Simulation summary

monoclinic ordered GaTa0.25Nb0.75O4 (No. 5), uniaxially strained by -1.2% along [001] / PBEsol (remark: doubtful) / directionally averaged hole effective mass (harmonic mean) 2.032 m₀
tetragonal Ba4CdO5 (No. 87), same cell size and shape as Ba4SrO5 / r²SCAN (remark: doubtful) / directionally averaged hole effective mass (harmonic mean) 1.141 m₀
triclinic C22H10Cl4N2 (No. 2) / r²SCAN+rVV10 (remark: doubtful) / directionally averaged hole effective mass (harmonic mean) 2.866 m₀
LuSbO4 (I41/amd) / PBEsol (remark: doubtful) / directionally averaged hole effective mass (harmonic mean) 0.885 m₀
orthorhombic Ga2SeTe2 (No. 44), uniaxially strained by +0.75% along [100] / PBEsol (remark: doubtful) / directionally averaged hole effective mass (harmonic mean) 0.281 m₀
Ba2LaTaO6 (R-3), -0.5% biaxial strain in the (11-20) plane / r²SCAN (remark: doubtful: the cells may differ in a second way, such as a distortion that only some of them made, so their differences needn't come from the stated change) / directionally averaged hole effective mass (harmonic mean) 1.650 m₀ / E_strained − E_unstrained 0.258 meV atom⁻¹ / mean in-plane stress σ∥ (positive = tensile) -0.745 GPa
C8H6N2S6 (P21/c), at 1 GPa / rVV10 / directionally averaged hole effective mass (harmonic mean) 0.874 m₀
tetragonal CaLiSeF (No. 129) / r²SCAN (remark: doubtful) / directionally averaged hole effective mass (harmonic mean) 0.809 m₀
orthorhombic AlGaS2Se (No. 36), +1.6% (010) biaxial strain, out-of-plane dimension fixed / vdW-DF-cx / directionally averaged hole effective mass (harmonic mean) 0.863 m₀
monoclinic Ga2Al4P3As3 (No. 6), -1.5% (001) biaxial strain / r²SCAN / directionally averaged hole effective mass (harmonic mean) 0.270 m₀ / E_strained − E_unstrained 5.816 meV atom⁻¹ / mean in-plane stress σ∥ (positive = tensile) -2.934 GPa
triclinic Ba3PbW2O6F8 (No. 1), same cell size and shape as Ba3CaW2O6F8 / PBEsol (remark: doubtful) / directionally averaged hole effective mass (harmonic mean) 3.671 m₀
trigonal PbCd2S3 (No. 156) / GLLB-SC (remark: doubtful) / directionally averaged hole effective mass (harmonic mean) 1.545 m₀
monoclinic RbLiCuP (No. 11) / PBEsol / directionally averaged hole effective mass (harmonic mean) 0.272 m₀
rhombohedral ScCuS2 (No. 166) / r²SCAN / directionally averaged hole effective mass (harmonic mean) 0.498 m₀ / elastic tensor component C11 91.08 GPa / elastic tensor component C12 32.85 GPa / elastic tensor component C13 56.07 GPa / elastic tensor component C33 237.2 GPa
CO2-III (No. 64), at 6 GPa / rVV10 / directionally averaged hole effective mass (harmonic mean) 2.067 m₀
tetragonal SrAgTeBr (No. 129), same cell size and shape as SrAgTeCl / r²SCAN / directionally averaged hole effective mass (harmonic mean) 0.530 m₀
monoclinic C4H11NO2 (No. 14), at 4.5 GPa / r²SCAN+D4 / directionally averaged hole effective mass (harmonic mean) 1.457 m₀
trigonal ordered W0.5Mo0.5Se0.25Te1.75 (No. 156), uniaxially strained by +1% along [1-100] / LDA (remark: doubtful: the gap is so narrow that the bands may be inverted) / directionally averaged hole effective mass (harmonic mean) 1.435 m₀
ScGeBiTe4, two-dimensional (2D) nanosheet, biaxial in-plane strain ε = +3% / vdW-DF2 / directionally averaged hole effective mass (harmonic mean) 0.621 m₀ / E_strained − E_unstrained 11.85 meV atom⁻¹ / average in-plane stress σ2D (+ tensile, − compressive) 2.501 N/m
monoclinic MgGa2Se3Te (No. 5) / r²SCAN / directionally averaged hole effective mass (harmonic mean) 0.505 m₀ / energy difference ΔE with respect to the P1 arrangement having 50% dissimilar-atom pairs 8.430 meV atom⁻¹
CFN (Pmmn), at 1.5 GPa / r²SCAN+D3(BJ) / directionally averaged hole effective mass (harmonic mean) 1.742 m₀
monoclinic ordered Na0.5Li0.5In0.5Ga0.5S2 (No. 5) / PBEsol (remark: doubtful) / directionally averaged hole effective mass (harmonic mean) 6.535 m₀
tetragonal LiSr2CuO4 (No. 123) / PBEsol / directionally averaged hole effective mass (harmonic mean) 0.979 m₀ / isotropic shear modulus μ (Hill approximation) 57.19 GPa / Young's modulus E in the Hill approximation 144.6 GPa / elastic tensor component C11 245.1 GPa / elastic tensor component C12 44.45 GPa / elastic tensor component C13 41.18 GPa
rhombohedral NaAg2GaCl6 (No. 146) / LDA (remark: doubtful) / directionally averaged hole effective mass (harmonic mean) 2.919 m₀